Crystal	Space group	Case	Functional	Remark	Result
Zr4C2NO	R-3m	neutral H interstitial, 32-atom cell	r2SCAN+D3(BJ)	-	DOS within ~0.4 eV of EF 0.285 states/eV per atom
Li2IrI3Br3	#1	-	vdW-DF2	-	DOS within ~0.4 eV of EF 0.785 states/eV per atom; Li2IrBr6–Li2IrI6 mixing energy (P-31m endmembers as reference) -0.72 meV per atom
Fe5BrO8	#6	close dopant pair	HSE06	-	DOS within ~0.4 eV of EF 0.080 states/eV per atom; near-EF spin polarization -100 %; M_tot per cell 46 Bohr magnetons; largest local magnetic moment (spin contribution) 4.139 Bohr magnetons
NaSr2Ta3O9	#164	-	r2SCAN+D3(BJ)	-	DOS within ~0.4 eV of EF 0.190 states/eV per atom
TaSe3	#11	Au_Ta defect (site 1 of 2), 1 out of 12	rMS-RPBEl	-	DOS within ~0.4 eV of EF 0.255 states/eV per atom
ZrCoNiZn	F-43m	neutral Zr vacancy, 32-atom cell	PBEsol	-	DOS within ~0.4 eV of EF 0.752 states/eV per atom
TaS2	#166	-	r2SCAN+D3(BJ)	-	DOS within ~0.4 eV of EF 0.460 states/eV per atom
NbMo2CrN4	#156	B_N defect (next to 6 Mo), 1 out of 16	HSE12	doubtful: the cells may differ in a second way, such as a distortion that only some of them made, so their differences needn't come from the stated change	DOS within ~0.4 eV of EF 0.317 states/eV per atom
Hf2TaSe3Te3	P3m1	neutral Te interstitial, 36-atom cell	LDA	doubtful: a reported test of magnetic order or of stability may not show what is said of it	DOS within ~0.4 eV of EF 0.331 states/eV per atom
YRhBi2	C2/m	-	PBEsol	-	DOS within ~0.4 eV of EF 0.687 states/eV per atom
HfZrTaSe6	-	neutral Hf vacancy in a sheet, 36-atom cell	HSE06	-	DOS within ~0.4 eV of EF 0.021 states/eV per atom
NbMo3S2Se6	#8	neutral S_Se defect (site 2 of 6), 24-atom supercell	r2SCAN+rVV10	-	DOS within ~0.4 eV of EF 0.292 states/eV per atom
Ti5P3	#193	neutral V_Ti defect (5-fold site), 32-atom supercell	TM	-	DOS within ~0.4 eV of EF 0.738 states/eV per atom
Y2Ta2C3	#2	neutral Y_Ta defect, 35-atom supercell	HSE06	-	DOS within ~0.4 eV of EF 0.299 states/eV per atom
WFe4Zn	#216	Au_Fe defect, 1 out of 16	vdW-DF	-	DOS within ~0.4 eV of EF 0.896 states/eV per atom; near-EF spin polarization -7.30 %; M_tot per cell 23.32 Bohr magnetons; largest local magnetic moment (spin contribution) 1.798 Bohr magnetons
Ca2Ni3CuGa4	#115	neutral V_Ni defect (4-fold site), 30-atom supercell	LDA	-	DOS within ~0.4 eV of EF 0.549 states/eV per atom
Sc4Ge2N	#139	-	HSE12s	-	DOS within ~0.4 eV of EF 0.586 states/eV per atom
SrMg2In6	#71	neutral V_Sr defect, 36-atom supercell	LDA	-	DOS within ~0.4 eV of EF 0.391 states/eV per atom
Hf5Pt3	#140	neutral Pt_Hf defect (4-fold site), 32-atom supercell	mBEEF	-	DOS within ~0.4 eV of EF 0.964 states/eV per atom
Pt5PdTe12	#12	neutral V_Pt defect (site 2 of 3), 36-atom supercell	HSE06+D3(BJ)	-	DOS within ~0.4 eV of EF 0.290 states/eV per atom
Cu2CdGeSe2Te2	#42	Br_Te defect, 1 out of 8	HSE06	doubtful: a missing or small moment may come from starting with too little spin, or none	DOS within ~0.4 eV of EF 0.094 states/eV per atom
Ba2Cu3O4Br2	Fmmm	-	SOGGA	-	DOS within ~0.4 eV of EF 0.248 states/eV per atom; near-EF spin polarization 19.07 %; largest local magnetic moment (spin contribution) 0.366 Bohr magnetons
Sc2Ru3In	Cmmm	neutral Sc vacancy, 24-atom cell	vdW-DF-cx	-	DOS within ~0.4 eV of EF 0.825 states/eV per atom
NbIr3	Pm-3m	Cd substituting for Ir, 1 in 24	r2SCAN	-	DOS within ~0.4 eV of EF 0.418 states/eV per atom